Calculated properties

crystal & case & method & remark & result \\
\hline
wurtzite ZnO:Li (4.17% of cation sites) with compensating O vacancies (2.08% of O sites) & stress-free, one quasi-random Zn46Li2O47 cell, uniform polarization reversal through the layered hexagonal structure & HSE06 on r²SCAN+rVV10 geometries & - & theoretical band-gap energy (at the transition state) 2.5 eV \\
NaCl-type Al$_{0.67}$Sc$_{0.33}$N with zinc substituting for 8.33% of the cations and oxygen for 8.33% of the anions & stress-free, one quasi-random Al28Sc16Zn4N44O4 cell & HSE06 on r²SCAN+rVV10 geometries & this method missed its lab check & theoretical band-gap energy (counting any defect levels) 2.7 eV \\
wurtzite-type AlN doped with calcium on 2.08% of the cation sites and oxygen on 2.08% of the anion sites & stress-free, one quasi-random Al47CaN47O cell & HSE06 on r²SCAN+rVV10 geometries & this method missed its lab check & theoretical band-gap energy (counting any defect levels) 5.2 eV \\
Ruddlesden-Popper Sr5Ti4O13 with 2 Ba for Sr in 2 formula units & lowest arrangement found, stress-free, space group Cm & HSE06 on r²SCAN+rVV10 geometries & not checked against measurements & theoretical band-gap energy 3.2 eV \\
Lu-doped polar orthorhombic HfO$_2$ (Pca2₁) with Lu on 6.25% of cation sites and charge-compensating vacancies on 1.56% of O sites & clamped to the polar phase's (111) plane at 0% biaxial strain, in its own lowest orientation, one quasi-random Hf30Lu2O63 cell & HSE06 on r²SCAN+rVV10 geometries & not checked against measurements & theoretical band-gap energy (counting any defect levels) 5.0 eV \\
tetragonal (P42/nmc) Hf0.5Zr0.5O2 with Y on 3.12% of the cation sites and F on 1.56% of the anion sites & stress-free, one quasi-random Zr16Hf15YO63F cell & HSE06 on r²SCAN+rVV10 geometries & not checked against measurements & theoretical band-gap energy (counting any defect levels) 5.9 eV \\